formula & functional & valence band step from the substrate to the film [eV] & conduction band step from the substrate to the film [eV] \\
\hline
trigonal CaO$_{2}$H$_{2}$(0001) on top of cubic LiCl(100) & r2SCAN+rVV10 with HSE06 band edges & 1.61 & -0.138 \\
rhombohedral MoS$_{2}$(0001) on top of cubic SrTiO$_{3}$(100) & r2SCAN+rVV10 with HSE06 band edges & 1.16 & -0.765 \\
P21 Te2O5(001) on P42/mnm TiO2(101) & r2SCAN+rVV10 with HSE06 band edges & -0.268 & -0.308 \\
cubic NaH(100) on top of cubic GaAs(110) & r2SCAN+rVV10 with HSE06 band edges & -1.95 & 1.64 \\
orthorhombic InBr(010) on top of tetragonal SnF$_{4}$(001) & r2SCAN+rVV10 with HSE06 band edges & 5.56 & 1.32 \\
R-3m RbLaS2(10-14) on F-43m ZrCoBi(100), fit 2 & r2SCAN+rVV10 with HSE06 band edges & -2.30 & -0.167 \\
hexagonal SrAs(10$\bar{1}$0) on top of tetragonal CuGaTe$_{2}$(110) & r2SCAN+rVV10 with HSE06 band edges & -0.139 & -0.767 \\
rhombohedral Sr$_{2}$NBr(10$\bar{1}$4) on top of orthorhombic Cu$_{2}$ZnSiS$_{4}$(010) & r2SCAN+rVV10 with HSE06 band edges & 0.680 & 0.858 \\